r2SCAN run on GaAs:Ge (F-43m, [Ge] = 1.4×10²¹ cm⁻³, 6.25% of the As sublattice), neutral dopants in a periodic supercell, undoped r2SCAN lattice parameters, without SOC (remark: not checked against measurements) finished: E_V − E_F (undoped host with the same number of holes in jellium) = 0.346 eV
PBE0-D3(BJ)//ωB97X-D3(BJ) run on the gas-phase dissociation GaMe2(SiH3) → GaMe2 + SiH3 (remark: not checked against measurements) finished: energy required to break the bond at T = 0 K = 2.88 eV
harmonic transition-state theory on optB88-vdW//rev-vdW-DF2 run on reaction Rh(EtCp)(cod)* → Rh(EtCp)* + cod* on Rh(111), cod: 1,5-cyclooctadiene (remark: the same calculation in rev-vdW-DF2 missed its lab check on barriers; DFT didn't follow the whole path) finished: lg(k_fwd/s⁻¹) at 200 °C = -1.1, lg(k_fwd/s⁻¹) at 300 °C = 1.4, lg(k_fwd/s⁻¹) at 400 °C = 3.2, log10 k_b (s⁻¹ per site, unit coverages) at 300 °C = -10.3, log₁₀ of the surface reaction probability per collision from the gas phase at 300 °C = -2.0
r2SCAN run on amorphous In-Ga-Zn oxide (In:Ga:Zn = 5:1:3), O atom (bonded to 2 In and 1 Ga; 3.73 Å from the defect) at interstitial H (charge -1; as a hydroxyl; nearest metals Zn at 2.6 Å, In at 2.8 Å, In at 2.9 Å, In at 3.1 Å and In at 3.1 Å) (remark: not checked against measurements; a learned potential made the glass; metals trap two of the electrons, and in HSE06 such forms are almost never as stable as charge +1; includes a lasting rearrangement of the glass; without the cell's charged background, about 0.2 eV higher per unit of positive charge; with the core hole its sign may differ) finished: O 1s binding energy shift in the initial-state approximation, relative to the O mean in the pristine film = -0.55 eV, defect-induced initial-state shift in the O 1s binding energy of the same atom = -0.22 eV
r2SCAN run on indium gallium zinc oxide (P2/m), substitutional tungsten impurity at the indium site next to the indium vacancy, 0 charge state, on one indium site having 6 bonds to oxygen of 2.15–2.21 Å and another having 6 such bonds of 2.17–2.23 Å, gallium and zinc arranged in rows (remark: such values missed their lab check) finished: O 1s initial-state CLS (binding-energy scale, perfect-crystal reference) of one atom at a distance of 3.6 Å from the defect centre = 0.02 eV, O 1s binding energy shift from the defect-free crystal in the initial-state approximation, for one atom 3.8 Å from the defect centre (lower value of 2 site types at this distance) = -1.27 eV, initial-state O 1s core-level shift (CLS, binding-energy scale) from pristine bulk for one atom in the shell 3.8 Å from the defect center, higher in value of the shell's 2 site classes = -1.04 eV
ωB97M-V without VV10//ωB97X-D3(BJ) run on gaseous GeMe3(NHtBu), name: (tert-butylamino)trimethylgermane finished: electric dipole moment = 0.56 D
r2SCAN molecular dynamics run on fluorinated (-111) facet of m-HfO₂ carrying 18.3 F per nm², one impact of a neutral 25 eV Ar atom, incident along the normal, aimed at a point 0.1 Å from the highest atom, which is F, on a line that passes 0.08 Å from F 1.8 Å above the top and 0.69 Å from Hf at the top, slab at 0 K, depths below the host's highest atom, negative above it (remark: one trajectory, not a mean) finished: depth z of the projectile 97.9 fs into the simulation = -3.33 Å
RPBE//rev-vdW-DF2 run on decomposition of adsorbed SiOC(CH₃)(CHC(CH₃)(O)) to adsorbed acetylacetonate and adsorbed atomic silicon on the (10-15) surface of ruthenium, acac: acetylacetonate (remark: not checked against measurements) finished: Δ_rE for separately adsorbed species = -0.47 eV